Relaxed structures from a DFT study of an O vacancy near the interface of amorphous SiO2 on rutile SnO2(101)

They can include metastable forms and reference structures, such as a clean host or a free molecule. Learned potentials proposed many of the starting structures, and made any amorphous part.

A reaction's end (HO179Si40Sn50, charge +1), relaxed in HSE06:
270
Lattice="12.4198 0 0 1.6496 10.9909 0 0 0 26.076" pbc="T T T"
O 2.29 5.24 0.033
O 5.009 1.396 0.276
O 7.284 2.304 0.278
O 8.557 7.928 0.357
O 6.006 6.48 0.475
O 2.195 0.201 0.593
O 10.807 8.787 0.732
Sn 0.317 1.307 0.756
O 13.891 10.313 0.848
Sn 1.165 6.446 1.053
Sn 10.154 6.881 1.249
Sn 6.647 8.194 1.178
Sn 3.252 9.387 1.245
Sn 6.745 0.485 1.27
Sn 3.248 1.747 1.325
Sn 8.514 3.707 1.315
Sn 5.093 5.022 1.317
Sn 11.974 10.361 1.33
O 10.905 1.246 1.871
O 11.88 6.314 2.047
O 3.838 3.517 2.083
O 8.981 5.517 2.103
O 2.036 7.888 2.051
O 4.847 8.565 2.125
O 7.291 9.994 2.104
O 6.69 4.117 2.151
O 10.142 10.858 2.163
O 1.323 1.986 2.326
O 1.593 5.197 2.944
O 6.226 1.374 3.047
O 8.687 2.737 3.032
O 3.503 0.761 3.115
O 11.401 3.646 3.069
O 4.404 5.832 3.053
O 6.924 7.332 3.102
O 9.71 7.901 3.063
O 12.204 9.448 3.115
O 2.749 10.129 3.195
Sn 10.519 2.061 3.789
Sn 12.192 5.273 3.836
Sn 6.848 3.144 3.936
Sn 3.221 4.343 3.862
Sn 8.581 6.465 3.946
Sn 5.068 7.601 3.916
Sn 1.534 8.674 3.91
Sn 10.325 9.723 3.9
Sn 6.788 10.839 3.925
Sn 1.638 0.951 4.006
O 9.336 0.537 4.699
O 12.133 1.18 4.735
O 4.97 3.456 4.72
O 10.302 5.662 4.72
O 12.788 7.146 4.675
O 3.194 7.809 4.738
O 2.191 2.801 4.777
O 7.464 4.945 4.762
O 5.636 9.378 4.789
O 8.479 9.998 4.75
O 7.085 2.233 5.74
O 9.927 2.856 5.67
O 12.423 4.439 5.714
O 2.815 5.136 5.726
O 5.291 6.663 5.739
O 10.585 8.821 5.739
O 13.453 9.482 5.745
O 1.831 0.082 5.83
O 4.649 0.702 5.752
O 8.117 7.29 5.783
Sn 10.528 4.628 6.45
Sn 8.805 1.365 6.493
Sn 5.19 2.532 6.543
Sn 12.303 7.967 6.473
Sn 12.352 0.302 6.576
Sn 1.676 3.643 6.573
Sn 6.948 5.793 6.568
Sn 3.42 6.921 6.558
Sn 8.723 9.072 6.581
Sn 5.168 10.204 6.622
O 11.185 6.428 7.283
O 10.473 0.519 7.386
O 0.526 2.112 7.396
O 3.349 2.8 7.434
O 5.803 4.318 7.411
O 8.679 4.971 7.351
O 1.542 7.168 7.393
O 3.999 8.706 7.426
O 6.877 9.351 7.436
O 9.321 10.865 7.375
O 5.443 1.566 8.338
O 10.766 3.763 8.312
O 2.989 0.045 8.421
O 8.315 2.183 8.354
O 1.153 4.481 8.382
O 3.638 6.005 8.38
O 6.5 6.656 8.386
O 11.799 8.767 8.362
O 1.815 10.389 8.429
O 9.017 8.177 8.466
Sn 10.708 7.193 9.024
Sn 8.906 3.995 9.101
Sn 7.114 0.704 9.162
Sn 3.609 1.867 9.241
Sn 12.466 2.932 9.193
Sn 5.309 5.207 9.231
Sn 1.79 6.284 9.222
Sn 12.35 10.587 9.193
Sn 7.076 8.428 9.255
Sn 3.509 9.534 9.271
O 7.076 4.404 9.971
O 9.585 5.847 10.006
O 11.266 1.404 10.056
O 1.735 2.152 10.105
O 4.315 3.634 10.143
O 2.318 8.079 10.114
O 5.204 8.684 10.066
O 7.744 10.187 10.084
O 10.478 10.804 10.063
O 12.317 6.598 10.162
O 3.78 0.797 10.935
O 6.52 1.622 10.876
O 11.835 3.848 10.873
O 2.059 5.229 10.924
O 9.088 3.174 10.951
O 4.81 6.082 11.008
O 7.402 7.468 11.035
O 12.528 9.62 11.04
O 2.931 10.39 11.117
H 9.963 8.144 11.517
Sn 7.14 3.337 11.665
Sn 10.712 2.346 11.777
Sn 9.039 6.583 11.784
Sn 5.427 0.043 11.89
Sn 1.98 1.137 11.898
Sn 3.732 4.531 11.936
Sn 12.673 5.452 11.871
Sn 10.77 10.062 11.937
Sn 5.458 7.851 11.967
Sn 1.786 8.944 11.98
O 12.58 1.775 12.634
O 7.951 5.263 12.736
O 10.746 5.754 12.718
O 6.257 9.475 12.658
O 9.048 10.851 12.704
O 9.624 0.903 12.809
O 3.221 2.781 12.797
O 5.693 4.242 12.782
O 3.514 8.085 12.767
O 1.258 7.054 12.87
O 1.035 4.193 13.168
O 7.776 2.619 13.336
O 5.263 1.241 13.461
O 10.97 3.421 13.503
Si 8.092 1.098 13.588
O 3.4 5.525 13.591
O 5.962 6.837 13.581
O 2.641 0.591 13.678
Si 6.55 5.38 13.667
Si 2.741 6.952 13.716
O 11.044 9.208 13.652
Si 12.554 3.024 13.774
O 13.611 9.644 13.758
Si 3.805 1.69 13.964
Si 10.568 5.128 14.348
Si 12.294 9.435 14.681
O 10.15 6.649 14.895
O 7.898 0.831 15.129
O 9.382 4.3 15.061
O 12.031 4.935 15.108
O 0.423 2.348 15.166
O 6.851 4.95 15.171
O 2.727 7.463 15.229
O 3.896 2.178 15.497
O 12.167 8.151 15.682
O 12.088 10.663 15.718
Si 8.14 4.5 16.062
Si 10.872 7.321 16.179
Si 7.541 1.477 16.586
Si 12.437 2.262 16.726
O 7.846 3.057 16.702
Si 12.517 5.165 16.67
O 1.505 5.871 16.842
Si 2.714 6.92 16.758
O 5.977 1.243 16.929
O 10.931 1.793 17.019
Si 4.606 2.126 16.965
O 4.006 6.02 17.087
O 9.742 8.019 17.086
Si 10.162 0.371 17.153
O 8.466 5.622 17.162
O 11.401 6.173 17.218
O 1.069 1.21 17.279
O 5.056 3.632 17.34
O 12.577 3.733 17.381
O 8.603 0.669 17.497
O 2.599 8.177 17.781
Si 8.838 6.982 17.967
O 3.561 1.529 18.055
Si 4.707 4.995 18.112
O 7.525 7.837 18.281
O 12.396 10.525 18.404
Si 2.079 1.042 18.512
O 5.05 8.297 18.502
O 5.964 5.794 18.747
Si 3.603 8.867 18.876
O 3.695 10.465 18.85
Si 6.214 7.37 19.068
O 3.792 4.554 19.363
O 9.514 6.572 19.363
O 1.475 1.95 19.722
Si 12.439 10.566 20.018
O 3.227 8.446 20.381
O 12.085 0.383 20.544
O 9.491 0.337 20.614
O 12.508 9.062 20.56
O 6.368 7.594 20.654
Si 0.376 1.776 20.916
Si 9.767 6.34 20.925
Si 3.869 4.582 20.967
O 11.686 2.944 21.209
O 9.799 4.769 21.238
O 1.372 6.906 21.336
O 11.194 6.927 21.334
O 2.523 3.846 21.445
O 7.943 9.588 21.41
O 3.897 6.11 21.452
Si 2.909 7.373 21.541
Si 12.483 7.814 21.57
O 5.759 1.247 21.658
O 5.127 3.79 21.653
O 8.632 7.051 21.824
Si 7.404 8.088 21.781
Si 9.304 0.86 22.134
Si 10.447 3.575 22.078
O 9.275 2.464 22.22
O 1.221 1.734 22.306
Si 8.061 10.908 22.334
Si 5.176 2.452 22.57
O 7.953 0.219 22.715
Si 2.275 2.886 22.706
O 10.625 0.408 22.959
O 3.047 7.999 23.002
O 3.673 2.2 23.14
O 12.5 8.336 23.103
O 6.673 8.16 23.226
O 10.835 4.11 23.58
O 4.677 9.872 23.719
O 7.194 10.646 23.67
O 1.719 3.901 23.831
O 6.106 2.476 23.92
O 2.107 10.287 23.892
Si 3.268 9.167 24.077
Si 6.186 9.453 24.103
Si 11.523 0.067 24.236
O 10.291 8.445 24.417
Si 11.94 8.421 24.594
O 11.787 1.389 25.121
O 12.187 10.023 25.107
Si 10.79 4.43 25.17
Si 1.478 4.017 25.395
Si 5.858 2.582 25.502
O 10.322 5.906 25.602
O 12.718 7.42 25.584
O 3.252 8.514 25.556
O 5.115 3.962 25.744
Si 9.542 9.034 25.715
O 6.27 9.273 25.679
O 9.051 10.534 25.732
O 12.327 4.247 25.756
O 1.897 2.596 26.047
O 9.786 3.418 25.971

A reaction's end (HO179Si40Sn50, charge +1), relaxed in HSE06:
270
Lattice="12.4198 0 0 1.6496 10.9909 0 0 0 26.076" pbc="T T T"
O 2.285 5.236 0.036
O 5.002 1.393 0.277
O 7.276 2.302 0.282
O 8.552 7.926 0.356
O 5.993 6.479 0.472
O 2.187 0.199 0.595
O 10.8 8.785 0.732
Sn 0.309 1.305 0.754
O 13.883 10.311 0.851
Sn 1.157 6.442 1.056
Sn 10.147 6.879 1.247
Sn 6.639 8.192 1.177
Sn 3.243 9.386 1.247
Sn 6.737 0.481 1.27
Sn 3.24 1.746 1.324
Sn 8.505 3.706 1.312
Sn 5.08 5.022 1.315
Sn 11.966 10.359 1.328
O 10.894 1.245 1.867
O 11.872 6.314 2.05
O 3.827 3.516 2.084
O 6.679 4.12 2.148
O 8.972 5.515 2.101
O 2.027 7.886 2.053
O 4.839 8.565 2.124
O 7.281 9.992 2.105
O 10.133 10.855 2.163
O 1.31 1.989 2.324
O 1.581 5.194 2.945
O 6.212 1.374 3.044
O 8.673 2.735 3.029
O 3.488 0.763 3.114
O 11.386 3.643 3.07
O 4.39 5.832 3.051
O 6.913 7.328 3.099
O 9.7 7.899 3.062
O 12.196 9.448 3.116
O 2.737 10.128 3.197
Sn 10.504 2.057 3.785
Sn 12.18 5.271 3.836
Sn 6.832 3.145 3.93
Sn 3.209 4.341 3.863
Sn 8.57 6.463 3.942
Sn 5.056 7.6 3.913
Sn 1.524 8.672 3.911
Sn 10.316 9.72 3.899
Sn 6.772 10.84 3.922
Sn 1.621 0.955 4.003
O 9.32 0.537 4.697
O 12.116 1.179 4.736
O 4.956 3.457 4.718
O 10.291 5.66 4.719
O 12.78 7.143 4.68
O 3.182 7.808 4.738
O 8.467 10.004 4.746
O 2.176 2.801 4.781
O 7.458 4.941 4.761
O 5.62 9.379 4.786
O 4.63 0.704 5.747
O 7.066 2.232 5.734
O 9.907 2.855 5.665
O 12.409 4.431 5.714
O 2.798 5.137 5.728
O 5.278 6.66 5.734
O 10.574 8.82 5.741
O 13.44 9.48 5.749
O 1.811 0.084 5.827
O 8.101 7.292 5.773
Sn 10.514 4.617 6.446
Sn 8.778 1.37 6.485
Sn 5.175 2.531 6.542
Sn 12.295 7.964 6.476
Sn 12.337 0.301 6.575
Sn 1.66 3.643 6.578
Sn 6.937 5.793 6.563
Sn 3.41 6.92 6.558
Sn 8.703 9.079 6.569
Sn 5.145 10.209 6.617
O 11.183 6.416 7.275
O 10.45 0.523 7.365
O 0.508 2.107 7.404
O 3.334 2.801 7.431
O 5.798 4.313 7.404
O 8.677 4.986 7.361
O 1.533 7.172 7.407
O 3.974 8.711 7.422
O 6.853 9.365 7.423
O 9.313 10.864 7.38
O 5.432 1.558 8.334
O 10.759 3.766 8.315
O 2.952 0.052 8.414
O 8.322 2.177 8.361
O 1.134 4.484 8.391
O 3.636 5.998 8.376
O 6.475 6.66 8.367
O 8.98 8.176 8.434
O 11.77 8.753 8.372
O 1.762 10.369 8.438
Sn 10.642 7.165 8.992
Sn 8.906 4.012 9.117
Sn 7.113 0.707 9.172
Sn 3.599 1.867 9.236
Sn 12.451 2.922 9.205
Sn 5.315 5.2 9.228
Sn 1.802 6.274 9.229
Sn 7.041 8.442 9.236
Sn 12.281 10.609 9.163
Sn 3.478 9.537 9.267
O 7.071 4.386 9.961
O 11.264 1.35 10.068
O 1.726 2.148 10.1
O 4.304 3.635 10.131
O 9.574 5.875 10.054
O 2.326 8.071 10.143
O 5.173 8.705 10.056
O 7.747 10.186 10.086
O 10.475 10.719 10.094
O 12.314 6.692 10.195
H 12.449 8.352 10.592
O 3.764 0.792 10.925
O 6.516 1.63 10.875
O 9.104 3.147 10.926
O 11.826 3.819 10.879
O 2.054 5.224 10.929
O 4.798 6.086 10.995
O 7.362 7.471 10.981
O 12.474 9.265 11.001
O 2.889 10.404 11.123
Sn 7.19 3.335 11.67
Sn 10.68 2.271 11.804
Sn 9.102 6.799 11.825
Sn 5.413 0.072 11.896
Sn 1.978 1.155 11.899
Sn 3.766 4.53 11.934
Sn 12.681 5.417 11.89
Sn 5.492 7.853 11.947
Sn 10.419 9.623 11.883
Sn 1.879 8.936 12.064
O 12.582 1.748 12.633
O 6.253 9.491 12.645
O 9.645 0.779 12.722
O 8.029 5.359 12.706
O 10.83 5.776 12.732
O 9.004 10.813 12.695
O 3.241 2.784 12.781
O 5.764 4.271 12.76
O 3.571 8.068 12.808
O 1.314 7.04 12.893
O 1.056 4.153 13.172
O 7.857 2.559 13.299
Si 8.19 1.023 13.523
O 5.26 1.261 13.468
O 10.975 3.404 13.485
Si 6.632 5.421 13.632
O 3.44 5.494 13.606
O 5.987 6.856 13.569
O 2.639 0.606 13.678
Si 2.787 6.92 13.744
O 11.045 9.255 13.682
Si 12.546 2.999 13.769
O 13.63 9.671 13.764
Si 3.804 1.705 13.968
Si 10.602 5.161 14.337
Si 12.301 9.478 14.681
O 10.18 6.679 14.89
O 7.95 0.795 15.076
O 9.426 4.322 15.05
O 12.059 4.946 15.1
O 6.902 4.974 15.138
O 0.395 2.331 15.169
O 2.773 7.454 15.246
O 3.884 2.2 15.499
O 12.185 8.195 15.693
O 12.139 10.709 15.716
Si 8.174 4.5 16.038
Si 10.898 7.346 16.178
Si 7.563 1.462 16.513
O 7.867 3.043 16.637
Si 12.448 2.268 16.739
Si 12.538 5.174 16.662
O 1.529 5.872 16.842
Si 2.741 6.914 16.776
O 5.995 1.238 16.858
Si 4.63 2.123 16.95
O 10.95 1.806 17.078
O 4.029 6.01 17.104
O 9.755 8.019 17.089
Si 10.174 0.384 17.159
O 8.49 5.605 17.162
O 11.43 6.191 17.209
O 1.1 1.226 17.275
O 5.09 3.623 17.343
O 12.597 3.744 17.377
O 8.607 0.67 17.464
O 2.619 8.172 17.796
Si 8.856 6.97 17.961
O 3.595 1.52 18.051
Si 4.733 4.979 18.121
O 7.539 7.82 18.276
O 12.386 10.513 18.404
Si 2.108 1.045 18.507
O 5.069 8.29 18.512
O 5.983 5.781 18.765
O 3.718 10.467 18.844
Si 3.625 8.869 18.884
Si 6.233 7.359 19.073
O 3.811 4.532 19.366
O 9.53 6.567 19.361
O 1.499 1.946 19.723
Si 12.442 10.566 20.015
O 3.246 8.46 20.393
O 12.089 0.389 20.531
O 9.493 0.334 20.613
O 12.518 9.066 20.568
O 6.387 7.59 20.659
Si 0.389 1.776 20.907
Si 9.78 6.338 20.923
Si 3.879 4.58 20.969
O 11.701 2.947 21.206
O 9.808 4.768 21.238
O 1.386 6.91 21.331
O 11.21 6.921 21.331
O 3.908 6.113 21.44
O 7.954 9.589 21.413
O 2.53 3.852 21.451
Si 2.922 7.376 21.54
Si 12.495 7.813 21.569
O 5.761 1.248 21.661
O 5.134 3.792 21.664
O 8.652 7.054 21.825
Si 7.421 8.087 21.784
Si 9.31 0.858 22.133
Si 10.459 3.573 22.075
O 9.288 2.462 22.218
O 1.228 1.732 22.303
Si 8.066 10.91 22.335
Si 5.179 2.451 22.575
O 7.957 0.225 22.718
Si 2.277 2.886 22.707
O 10.63 0.398 22.955
O 3.054 7.989 23.007
O 3.675 2.202 23.146
O 12.505 8.327 23.106
O 6.688 8.159 23.229
O 10.841 4.107 23.58
O 4.681 9.865 23.719
O 7.197 10.647 23.67
O 1.714 3.898 23.832
O 6.108 2.474 23.925
O 2.11 10.282 23.895
Si 3.272 9.161 24.079
Si 6.192 9.451 24.102
Si 11.525 0.06 24.233
O 10.29 8.442 24.417
Si 11.939 8.415 24.593
O 11.784 1.384 25.118
O 12.186 10.018 25.106
Si 10.787 4.427 25.169
Si 1.473 4.015 25.396
Si 5.851 2.579 25.505
O 10.318 5.903 25.601
O 12.713 7.417 25.589
O 3.253 8.511 25.559
O 5.104 3.958 25.745
Si 9.537 9.031 25.713
O 6.273 9.274 25.679
O 9.049 10.532 25.733
O 12.322 4.243 25.761
O 1.893 2.593 26.046
O 9.778 3.417 25.969

A reaction's end (HO179Si40Sn50, charge +1), relaxed in r2SCAN:
270
Lattice="12.4198 0 0 1.6496 10.9909 0 0 0 26.076" pbc="T T T"
O 2.359 5.244 0.036
O 5.014 1.379 0.216
O 7.287 2.309 0.229
O 8.538 7.913 0.299
O 5.984 6.483 0.412
O 2.187 0.194 0.553
Sn 0.31 1.319 0.726
O 10.785 8.783 0.702
O 13.884 10.313 0.811
Sn 1.164 6.421 1.045
Sn 6.733 0.477 1.229
Sn 10.142 6.88 1.223
Sn 6.636 8.189 1.152
Sn 3.239 9.383 1.228
Sn 3.255 1.734 1.287
Sn 8.499 3.705 1.277
Sn 5.047 5.029 1.26
Sn 11.959 10.361 1.289
O 10.889 1.251 1.839
O 11.867 6.331 2.043
O 2.027 7.881 2.039
O 3.836 3.502 2.058
O 6.662 4.131 2.108
O 8.967 5.513 2.079
O 4.839 8.57 2.107
O 7.293 9.979 2.084
O 10.13 10.869 2.137
O 1.311 2.013 2.296
O 1.571 5.181 2.91
O 6.185 1.383 2.999
O 8.657 2.728 3.002
O 11.373 3.646 3.031
O 4.37 5.836 3.015
O 9.685 7.904 3.036
O 3.472 0.75 3.084
O 6.904 7.314 3.071
O 12.188 9.442 3.084
O 2.722 10.133 3.175
Sn 10.485 2.056 3.761
Sn 3.204 4.332 3.838
Sn 12.167 5.269 3.82
Sn 6.813 3.145 3.897
Sn 8.561 6.457 3.923
Sn 5.045 7.594 3.891
Sn 1.506 8.67 3.893
Sn 10.31 9.717 3.878
Sn 6.757 10.839 3.893
Sn 1.601 0.958 3.98
O 9.316 0.525 4.685
O 12.094 1.186 4.72
O 4.941 3.464 4.701
O 7.453 4.929 4.746
O 10.28 5.662 4.712
O 12.77 7.128 4.673
O 3.165 7.809 4.717
O 8.454 10.017 4.716
O 2.165 2.792 4.762
O 5.606 9.373 4.765
O 4.604 0.708 5.721
O 7.053 2.215 5.704
O 9.892 2.847 5.653
O 12.396 4.419 5.703
O 2.772 5.133 5.705
O 5.258 6.639 5.708
O 10.551 8.806 5.728
O 13.417 9.471 5.739
O 1.777 0.081 5.81
O 8.075 7.296 5.75
Sn 10.499 4.605 6.442
Sn 8.765 1.356 6.483
Sn 5.168 2.521 6.529
Sn 6.921 5.786 6.548
Sn 3.388 6.912 6.535
Sn 12.276 7.949 6.477
Sn 8.661 9.094 6.537
Sn 12.297 0.3 6.57
Sn 1.645 3.63 6.567
Sn 5.108 10.212 6.594
O 11.167 6.394 7.285
O 10.42 0.495 7.389
O 0.491 2.101 7.404
O 3.32 2.803 7.422
O 5.801 4.292 7.398
O 8.668 5.005 7.365
O 1.516 7.146 7.415
O 3.948 8.696 7.403
O 6.808 9.372 7.396
O 9.278 10.861 7.368
O 5.416 1.549 8.329
O 8.289 2.189 8.345
O 10.75 3.753 8.319
O 3.644 5.964 8.35
O 6.443 6.659 8.348
O 2.919 0.048 8.4
O 1.115 4.482 8.399
O 8.902 8.189 8.402
O 11.729 8.718 8.375
O 1.738 10.346 8.422
Sn 10.526 7.183 8.957
Sn 8.891 4.008 9.121
Sn 7.098 0.706 9.179
Sn 3.581 1.853 9.23
Sn 12.438 2.911 9.221
Sn 5.315 5.181 9.229
Sn 1.847 6.221 9.232
Sn 6.973 8.455 9.217
Sn 12.276 10.55 9.213
Sn 3.433 9.52 9.251
O 7.056 4.387 9.975
O 5.11 8.692 10.042
O 11.247 1.349 10.057
O 1.716 2.141 10.111
O 4.282 3.624 10.13
O 9.555 5.861 10.068
O 2.256 8.033 10.126
O 7.7 10.184 10.072
O 10.429 10.734 10.081
O 12.256 6.713 10.248
H 12.464 7.65 10.501
O 3.768 0.763 10.917
O 6.512 1.629 10.901
O 9.082 3.122 10.927
O 11.811 3.838 10.902
O 7.28 7.454 10.948
O 2.005 5.195 10.969
O 4.746 6.076 10.989
O 12.447 9.384 11.034
O 2.887 10.371 11.104
Sn 7.187 3.348 11.699
Sn 10.658 2.235 11.793
Sn 9.05 6.877 11.83
Sn 5.418 0.046 11.904
Sn 2 1.103 11.905
Sn 5.431 7.854 11.938
Sn 3.759 4.512 11.953
Sn 12.685 5.331 12.037
Sn 1.778 8.962 12.046
Sn 10.6 9.77 11.95
O 12.591 1.599 12.619
O 9.586 0.725 12.723
O 7.983 5.379 12.687
O 6.205 9.485 12.657
O 8.986 10.769 12.736
O 3.259 2.756 12.78
O 5.736 4.263 12.799
O 3.495 8.066 12.768
O 10.852 5.768 12.856
O 1.239 7.026 12.933
O 7.857 2.564 13.336
O 1.024 4.005 13.258
O 5.282 1.241 13.492
O 10.927 3.176 13.511
Si 8.128 1.015 13.556
Si 6.605 5.442 13.639
O 3.366 5.488 13.615
O 5.912 6.858 13.577
O 2.656 0.586 13.707
Si 2.745 6.935 13.741
Si 12.489 2.819 13.771
O 11.082 9.22 13.767
O 13.662 9.682 13.818
Si 3.819 1.692 13.983
Si 10.631 5.43 14.481
Si 12.339 9.532 14.75
O 9.461 4.482 15.025
O 7.928 0.784 15.112
O 10.235 6.897 15.052
O 0.362 2.275 15.217
O 6.91 5.022 15.151
O 12.075 5.059 15.156
O 2.767 7.492 15.239
O 3.893 2.212 15.508
O 12.155 10.827 15.714
O 12.268 8.324 15.866
Si 8.203 4.569 16.031
Si 10.989 7.478 16.373
Si 7.582 1.508 16.533
O 7.933 3.088 16.596
Si 12.592 5.223 16.714
Si 12.456 2.288 16.79
Si 2.784 6.965 16.773
O 6.017 1.295 16.893
O 1.599 5.891 16.88
Si 4.643 2.168 16.957
O 4.1 6.088 17.078
Si 10.187 0.44 17.189
O 10.956 1.868 17.184
O 8.522 5.674 17.162
O 1.103 1.234 17.323
O 5.114 3.674 17.312
O 11.518 6.255 17.324
O 9.83 8.1 17.296
O 12.646 3.776 17.393
O 8.619 0.723 17.498
O 2.651 8.225 17.794
Si 8.868 7.003 18.037
O 3.612 1.582 18.073
Si 4.749 5.023 18.101
O 7.544 7.847 18.335
O 12.398 10.513 18.396
Si 2.135 1.075 18.537
O 5.08 8.289 18.578
O 6.004 5.779 18.795
Si 3.642 8.901 18.91
O 3.78 10.496 18.875
Si 6.245 7.356 19.129
O 3.781 4.563 19.312
O 9.488 6.52 19.433
O 1.52 1.964 19.757
Si 12.456 10.561 20.01
O 3.223 8.501 20.413
O 12.119 0.363 20.531
O 12.506 9.052 20.549
O 9.508 0.347 20.6
O 6.4 7.552 20.721
Si 0.396 1.762 20.924
Si 3.873 4.588 20.919
Si 9.777 6.319 20.991
O 11.69 2.92 21.204
O 9.802 4.75 21.302
O 1.392 6.895 21.313
O 2.529 3.864 21.427
O 3.924 6.122 21.394
O 11.218 6.902 21.36
O 7.957 9.571 21.428
Si 2.925 7.375 21.53
O 5.781 1.242 21.625
O 5.137 3.787 21.591
Si 12.504 7.804 21.561
Si 7.433 8.073 21.837
O 8.668 7.045 21.91
Si 9.316 0.845 22.13
Si 10.472 3.546 22.107
O 1.228 1.744 22.329
O 9.289 2.447 22.261
Si 8.07 10.909 22.329
Si 5.194 2.458 22.525
O 7.967 0.202 22.717
Si 2.289 2.905 22.694
O 10.652 0.376 22.923
O 3.06 7.959 23.01
O 3.693 2.216 23.117
O 12.539 8.337 23.092
O 6.705 8.168 23.283
O 10.906 4.07 23.601
O 4.675 9.867 23.697
O 7.183 10.68 23.662
O 1.743 3.94 23.814
O 6.135 2.491 23.87
O 2.117 10.269 23.883
Si 3.276 9.145 24.069
Si 6.185 9.482 24.112
Si 11.536 0.058 24.214
O 10.3 8.431 24.377
Si 11.95 8.412 24.572
O 11.79 1.401 25.078
O 12.181 10.023 25.084
Si 10.833 4.416 25.183
Si 1.53 4.032 25.385
Si 5.857 2.582 25.451
O 3.262 8.486 25.546
O 10.327 5.891 25.578
O 12.723 7.412 25.572
O 5.083 3.948 25.69
Si 9.531 9.023 25.666
O 6.249 9.334 25.695
O 9.05 10.529 25.681
O 12.38 4.282 25.784
O 1.929 2.589 25.998
O 9.843 3.39 25.989
